{"compound": "amorphous In-Ga-Zn oxide (In:Ga:Zn = 2:1:1)", "system": "In atom (with a share of the trapped electrons; neighbours O at 2.09, 2.20, 2.21 and 2.30 Å; nearest metal In at 2.90 Å; 2.8 Å from the defect) at an O vacancy holding one H (charge -1; as H on metal; the missing O was bonded to 3 In and 1 Zn; nearest metals Zn at 1.9 Å, In at 2.2 Å, In at 2.2 Å, In at 2.8 Å and Zn at 3.5 Å)", "method": "LAK ΔSCF on r2SCAN geometries", "remark": "not checked against measurements; a learned potential made the glass; it may ionize in a larger cell; metals trap two of the electrons, and in HSE06 such forms are almost never as stable as charge +1; without the cell's charged background, about 0.2 eV higher per unit of positive charge", "ΔBE(In 3d) relative to the In mean in the defect-free film [eV]": -0.15}
{"compound": "InGaZnO4 in a low-density amorphous state at 5.53 g/cm³", "system": "In atom (with a share of the trapped electrons; neighbours O at 2.16, 2.18, 2.18 and 2.34 Å; nearest metal Zn at 2.57 Å; 2.91 Å from the defect) at interstitial H (charge -1; as a hydroxyl; nearest metals Ga at 2.4 Å, Zn at 2.5 Å, Ga at 2.7 Å, In at 2.9 Å and Zn at 3.0 Å)", "method": "HSE06 ΔSCF on r2SCAN geometries", "remark": "not checked against measurements; a learned potential made the glass; metals trap two of the electrons, and in HSE06 such forms are almost never as stable as charge +1; includes a lasting rearrangement of the glass; without the cell's charged background, about 0.2 eV higher per unit of positive charge", "ΔBE(In 3d) relative to the In mean in the defect-free film [eV]": -0.82}
{"compound": "amorphous indium zinc oxide with an atomic In:Zn ratio of 1:1", "system": "In atom (neighbours O at 1.99, 2.02, 2.09 and 2.16 Å; nearest metal In at 3.04 Å; 2.07 Å from the defect) at an O vacancy (charge +2; the missing O was bonded to 4 In; nearest metals In at 2.1 Å, In at 2.3 Å, In at 2.3 Å, In at 2.6 Å and Zn at 3.0 Å)", "method": "HSE06 ΔSCF on r2SCAN geometries", "remark": "not checked against measurements; a learned potential made the glass; without the cell's charged background, about 0.2 eV higher per unit of positive charge", "ΔBE(In 3d) relative to the In mean in the defect-free film [eV]": 0.33}
{"compound": "amorphous indium gallium oxide with an atomic In:Ga ratio of 1:1", "system": "In atom (with a share of the trapped electrons; neighbours O at 2.16, 2.17 and 2.32 Å; nearest metal In at 2.93 Å; 1.85 Å from the defect) at an O vacancy (charge 0; the missing O was bonded to 2 In and 1 Ga; nearest metals In at 1.8 Å, In at 2.3 Å, Ga at 3.0 Å, Ga at 3.1 Å and Ga at 3.3 Å)", "method": "HSE06 ΔSCF on r2SCAN geometries", "remark": "not checked against measurements; a learned potential made the glass", "ΔBE(In 3d) relative to the In mean in the defect-free film [eV]": -0.51}
{"compound": "amorphous InGaZnO_x (In/Ga/Zn molar ratio 5/1/6)", "system": "In atom (with a share of the trapped electrons; neighbours O at 2.15, 2.17 and 2.18 Å; nearest metal Zn at 2.67 Å; 4.34 Å from the defect) at interstitial H (charge -1; as a hydroxyl; nearest metals In at 2.6 Å, In at 2.7 Å, In at 2.7 Å, Zn at 2.8 Å and Ga at 2.9 Å)", "method": "LAK ΔSCF on r2SCAN geometries", "remark": "not checked against measurements; a learned potential made the glass; metals trap two of the electrons, and in HSE06 such forms are almost never as stable as charge +1; includes a lasting rearrangement of the glass; without the cell's charged background, about 0.2 eV higher per unit of positive charge", "ΔBE(In 3d) relative to the In mean in the defect-free film [eV]": -0.10}
{"compound": "amorphous indium zinc oxide with an atomic In:Zn ratio of 2:1", "system": "In atom (neighbours O at 2.12, 2.17, 2.17, 2.20, 2.21 and 2.24 Å; nearest metal Zn at 3.02 Å), quenched, defect-free, sample ID 1", "method": "LAK ΔSCF on r2SCAN geometries", "remark": "not checked against measurements; a learned potential made the glass", "ΔBE(In 3d) relative to the In mean in the defect-free film [eV]": -0.26}
{"compound": "amorphous In-Ga-Zn oxide (In:Ga:Zn = 4:1:1)", "system": "In atom (with a share of the trapped electrons; neighbours O at 2.07, 2.11 and 2.16 Å; nearest metal In at 2.69 Å; 4.13 Å from the defect) at interstitial H (charge -1; as a hydroxyl; nearest metals In at 2.4 Å, In at 2.4 Å, In at 2.5 Å, In at 2.9 Å and Ga at 3.0 Å)", "method": "r2SCAN ΔSCF", "remark": "not checked against measurements; a learned potential made the glass; metals trap two of the electrons, and in HSE06 such forms are almost never as stable as charge +1; includes a lasting rearrangement of the glass; without the cell's charged background, about 0.2 eV higher per unit of positive charge", "ΔBE(In 3d) relative to the In mean in the defect-free film [eV]": -0.05}
{"compound": "amorphous InGaZnO_x (In/Ga/Zn molar ratio 5/1/3)", "system": "In atom (neighbours O at 2.16, 2.18, 2.22, 2.23, 2.46 and 2.53 Å; H at 1.78 Å; nearest metal Zn at 2.97 Å; 1.78 Å from the defect) at interstitial H (charge -1; as H on metal; nearest metals In at 1.8 Å, In at 2.1 Å, Zn at 2.3 Å, In at 3.2 Å and In at 3.3 Å)", "method": "HSE06 ΔSCF on r2SCAN geometries", "remark": "not checked against measurements; a learned potential made the glass; usually not the lowest form at this charge; includes a lasting rearrangement of the glass; without the cell's charged background, about 0.2 eV higher per unit of positive charge", "ΔBE(In 3d) relative to the In mean in the defect-free film [eV]": -0.42}
{"compound": "In2O3 with an amorphous structure", "system": "In atom (with a share of the trapped electrons; neighbours O at 2.07, 2.12, 2.17 and 2.50 Å; nearest metal In at 2.89 Å; 1.9 Å from the defect) at an O vacancy holding one H (charge -1; as H on metal; the missing O was bonded to 3 In; nearest metals In at 1.4 Å, In at 1.9 Å, In at 2.3 Å, In at 3.1 Å and In at 3.8 Å)", "method": "LAK ΔSCF on r2SCAN geometries", "remark": "not checked against measurements; a learned potential made the glass; metals trap two of the electrons, and in HSE06 such forms are almost never as stable as charge +1; without the cell's charged background, about 0.2 eV higher per unit of positive charge", "ΔBE(In 3d) relative to the In mean in the defect-free film [eV]": -0.42}
{"compound": "amorphous In-Ga oxide (In:Ga = 1:2)", "system": "metal with a share of the trapped electrons at an O vacancy (charge 0)", "method": "r2SCAN ΔSCF", "remark": "not checked against measurements; a learned potential made the glass; some sites include a lasting rearrangement of the glass", "In 3d BE shift vs. the defect-free film's In mean (average of 8 In sites) [eV]": -0.33, "In 3d binding energy minus its mean value in the defect-free film (minimum over 8 In sites) [eV]": -0.72, "highest indium 3d binding-energy shift among the 8 sites occupied by indium, with that element's mean in the defect-free film taken as zero [eV]": 0.01, "In 3d XPS BE shift variability between sites where the probed atom is In (1 SD, n = 8) [eV]": 0.24, "average In 3d binding energy shift of the 3 In atoms coordinated by 3 O, with respect to the In average in the defect-free film [eV]": -0.18, "average In 3d binding energy shift of the 4 In atoms coordinated by 4 O, with respect to the In average in the defect-free film [eV]": -0.37}
{"compound": "amorphous InGaZnO_x (In/Ga/Zn molar ratio 2/2/1)", "system": "In atom (neighbours O at 2.07, 2.08, 2.19, 2.29, 2.31 and 2.34 Å; nearest metal Ga at 3.20 Å), quenched, defect-free, sample ID 1", "method": "r2SCAN ΔSCF", "remark": "not checked against measurements; a learned potential made the glass", "ΔBE(In 3d) relative to the In mean in the defect-free film [eV]": 0.15}
{"compound": "amorphous In-Zn oxide (In:Zn = 5:1)", "system": "In atom (neighbours O at 2.11, 2.21, 2.22, 2.23 and 2.30 Å; H at 1.87 Å; nearest metal Zn at 3.08 Å; 1.87 Å from the defect) at interstitial H (charge -1; as H on metal; nearest metals In at 1.9 Å, In at 1.9 Å, Zn at 2.8 Å, Zn at 2.9 Å and In at 3.1 Å)", "method": "r2SCAN ΔSCF", "remark": "not checked against measurements; a learned potential made the glass; usually not the lowest form at this charge; includes a lasting rearrangement of the glass; without the cell's charged background, about 0.2 eV higher per unit of positive charge", "ΔBE(In 3d) relative to the In mean in the defect-free film [eV]": 0.07}